Simulation summary

r2SCAN+rVV10 shifted to the HSE06 gap predicts that trigonal Cs3RbAu6S5 in #157 has a no(589 nm) of 2.37 and a real part of the refractive index for E ∥ c at 589 nm of 2.16.

r2SCAN+rVV10 shifted to the HSE06 gap gives rhombohedral NpOCl in #166 a no(589 nm) of 2.43 and a real part of the refractive index for E ∥ c at 589 nm of 2.15.

r2SCAN shifted to the HSE06 gap gives rhombohedral CuInF6 in #148 a no(589 nm) of 1.69 and a real part of the refractive index for E ∥ c at 589 nm of 1.71.

r2SCAN+rVV10 shifted to the HSE06 gap predicts that monoclinic V2Te3 in #12 has a refractive index along the b axis at 589 nm of 3.92, a n at 589 nm along the indicatrix axis 48° from the crystallographic c axis of 3.67 and a refractive index at 589 nm in a direction 14° from the a axis of 3.69.

r2SCAN shifted to the HSE06 gap gives triclinic YNpO4(OH)2 in #2 a n at 589 nm along the indicatrix axis 58° from the crystallographic c axis of 1.82, a refractive index at 589 nm in a direction 24° from the a axis of 2.11 and a 589 nm refractive index along an indicatrix axis inclined at 53° to b of 2.13.

r2SCAN+rVV10 shifted to the HSE06 gap predicts that triclinic Pt2VS6 in #2 has a RI at 589 nm (almost normal to the bc plane) of 3.31, a 589 nm refractive index along an indicatrix axis inclined at 33° to b of 4.14 and a n at 589 nm along the indicatrix axis 23° from the crystallographic c axis of 4.42.

r2SCAN+rVV10 shifted to the HSE06 gap gives GdDyH2I4 in P-6m2 a no(589 nm) of 2.32 and a real part of the refractive index for E ∥ c at 589 nm of 2.30.

r2SCAN+rVV10 shifted to the HSE06 gap gives rhombohedral Eu2SI2 in #166 a no(589 nm) of 1.88 and a real part of the refractive index for E ∥ c at 589 nm of 2.35.

r2SCAN shifted to the HSE06 gap gives trigonal BaPt(AsO4)2 in #147 a no(589 nm) of 1.99 and a real part of the refractive index for E ∥ c at 589 nm of 2.01.

r2SCAN+U shifted to the HSE06 gap predicts that orthorhombic FrCoO2 in #63 has a refractive index at 589 nm for light polarized along a of 1.66, a refractive index along the b axis at 589 nm of 1.91 and a real part of the refractive index for E ∥ c at 589 nm of 2.04.

r2SCAN shifted to the HSE06 gap gives trigonal Rb3KAu2H6 in #164 a no(589 nm) of 1.97 and a real part of the refractive index for E ∥ c at 589 nm of 1.82.

r2SCAN+rVV10 shifted to the HSE06 gap gives monoclinic Tl2B2Se7 in #15 a refractive index along the b axis at 589 nm of 2.88, a n at 589 nm along the indicatrix axis 22° from the crystallographic c axis of 2.93 and a refractive index at 589 nm in a direction 51° from the a axis of 3.36.

r2SCAN+rVV10 shifted to the HSE06 gap predicts that monoclinic Fr4AmO4 in #12 has a refractive index at 589 nm for light polarized along a of 2.02, a refractive index along the b axis at 589 nm of 2.15 and a RI (λ = 589 nm, ⊥ ab plane) of 2.23.

r2SCAN shifted to the HSE06 gap + spin-orbit coupling predicts that rhombohedral CsTl2SbBr6 in #146 has a no(589 nm) of 2.21 and a real part of the refractive index for E ∥ c at 589 nm of 2.19.

r2SCAN+rVV10 shifted to the HSE06 gap gives monoclinic Tl2YBiSe4 in #10 a refractive index at 589 nm in a direction 6° from the a axis of 3.96, a refractive index along the b axis at 589 nm of 4.17 and a n (λ = 589 nm, E nearly ⊥ ab) of 4.20.

r2SCAN shifted to the HSE06 gap gives monoclinic SnP4O12 in #15 a refractive index at 589 nm in a direction 19° from the a axis of 1.60, a refractive index along the b axis at 589 nm of 1.60 and a n at 589 nm along the indicatrix axis 12° from the crystallographic c axis of 1.62.